Formula  Space group  System  Method  Result
SnHfO₄  I4₁md  (110) surface plane, d_slab = 4.8 Å  r²SCAN  mean distance to the nearest neighbour 1.971 Å; distance between the film's outermost nuclei 4.424 Å; shortest distance between two atoms 1.947 Å
ordered W₀.₅Mo₀.₅N  P3m1  (11-20) surface plane, d_slab = 5.8 Å  PBEsol  mean distance to the nearest neighbour 1.955 Å; distance between the film's outermost nuclei 4.651 Å; shortest distance between two atoms 1.916 Å
HgSiCSe  R3m  sheet, 3 layers  PBE+D3(BJ)  mean distance to the nearest neighbour 2.071 Å; height between the outermost atoms 15.99 Å; mean spacing of the layers 6.348 Å
NbSe₂  P6₃/mmc  sheet, N = 2 layers  PBE+D3(BJ)  mean distance to the nearest neighbour 2.594 Å; height between the outermost atoms 9.706 Å; mean spacing of the layers 6.334 Å
NaScSi₂O₆  C2/c  (001) surface plane, d_slab = 7.7 Å  PBEsol  mean distance to the nearest neighbour 1.714 Å; distance between the film's outermost nuclei 7.540 Å; shortest distance between two atoms 1.562 Å
ordered W₀.₅Mo₀.₅S₁.₅Se₀.₅  Cm  sheet, number of layers: 1  PBE+D3(BJ)  mean distance to the nearest neighbour 2.423 Å; height between the outermost atoms 3.300 Å; lattice constant a 3.190 Å; lattice constant b 5.516 Å
BN  P-6m2  sheet, N = 2 layers  rev-vdW-DF2  mean distance to the nearest neighbour 1.449 Å; height between the outermost atoms 3.283 Å; mean spacing of the layers 3.282 Å
NbWS₂Se₂  Cm  sheet, number of layers: 1  PBE+D3(BJ)  mean distance to the nearest neighbour 2.463 Å; height between the outermost atoms 3.282 Å; lattice constant a 3.303 Å; lattice constant b 5.730 Å
NiSi2  Fm-3m  (110) surface, 9.5 Å film  PBEsol  mean distance to the nearest neighbour 2.302 Å; distance between the film's outermost nuclei 7.697 Å; shortest distance between two atoms 2.262 Å
ordered In₀.₄Ga₀.₂Al₀.₄Sb  Imm2  (100) surface plane, d_slab = 9.1 Å  PBE  mean distance to the nearest neighbour 2.721 Å; distance between the film's outermost nuclei 7.611 Å; shortest distance between two atoms 2.674 Å
PdSn  Pnma  (010) surface, 5.9 Å film  PBEsol  mean distance to the nearest neighbour 2.639 Å; distance between the film's outermost nuclei 3.885 Å; shortest distance between two atoms 2.621 Å
W₂MoGeSi₅  Cm  (010) surface plane, d_slab = 4.6 Å  PBEsol  mean distance to the nearest neighbour 2.505 Å; distance between the film's outermost nuclei 3.785 Å; shortest distance between two atoms 2.476 Å